DFT results

With MACE-MPA-0 (machine-learned potential), we obtain for ordered AlZrSe1.5S1.5 in Pm, #6 a lowest optical-branch frequency at the BZ center (negative for an imaginary mode) of 73.41 cm^-1.
Calculations on CdMg2S2Te in Cmc21, #36 with PET-OMat-S (machine-learned potential) yield a lowest optical-branch frequency at the BZ center (negative for an imaginary mode) of 41.79 cm^-1.
With vdW-DF2, we obtain for NbAu2Zn in Fm-3m a lowest optical-branch frequency at the BZ center (negative for an imaginary mode) of 83.37 cm^-1.
Calculations on Mn3Pt2Fe3 intermetallic in R-3m, #166 with PBEsol (remark: not the ground state) yield a lowest optical-branch frequency at the BZ center (negative for an imaginary mode) of 86.58 cm^-1.
Calculations on MgLaNi2Al2 intermetallic in P-3m1, #164 with MACE-MPA-0 (machine-learned potential) yield a lowest optical-branch frequency at the BZ center (negative for an imaginary mode) of 66.80 cm^-1.
With PBEsol, we obtain for lutetium nickel phosphide (LuNiP2) in P4/nmm, #129 a lowest optical-branch frequency at the BZ center (negative for an imaginary mode) of 45.47 cm^-1.
Calculations on Ta8Ru3Cu5 in P4mm with PBEsol yield a lowest optical-branch frequency at the BZ center (negative for an imaginary mode) of 62.16 cm^-1.
With PBEsol, we obtain for lanthanum iron telluride (La2FeTe) in R-3m, #166 a lowest optical-branch frequency at the BZ center (negative for an imaginary mode) of 16.69 cm^-1.
Calculations on Pb2AgLiTe2F2 in P-4m2, #115 with PBEsol yield a lowest optical-branch frequency at the BZ center (negative for an imaginary mode) of 36.35 cm^-1.
With PBEsol, we obtain for VAu3 intermetallic in Pm-3m, #221 a lowest optical-branch frequency at the BZ center (negative for an imaginary mode) of 81.71 cm^-1.
Calculations on Pd6CuAu in P2/m with PET-OMat-S (machine-learned potential) yield a lowest optical-branch frequency at the BZ center (negative for an imaginary mode) of 53.98 cm^-1.
Calculations on InB4NP4 in R3m with MACE-MPA-0 (machine-learned potential) yield a lowest optical-branch frequency at the BZ center (negative for an imaginary mode) of 37.76 cm^-1.